| crystal | symmetry | system | theory | remark | ¹⁷⁷Hf principal hyperfine coupling constant (smallest in magnitude) [MHz] | intermediate-magnitude principal value of the ¹⁷⁷Hf hyperfine tensor [MHz] | ¹⁷⁷Hf A-tensor eigenvalue of largest magnitude [MHz] |
|---|---|---|---|---|---|---|---|
| HfO2 | Pca21 | vacancy of O, charge -1, spin 1/2, on the O site with 4 Hf at a mean 2.18 Å, about C1 symmetry, nucleus: Hf with 6 O at 2.08 to 2.40 Å, with the most spin | HSE06 | hardly checked against measurements for such a metal; the electron may be partly the host's own; the orbital term is left out, and may be large; the isotropic part lacks core polarization | -0.42 | -9.76 | -18.2 |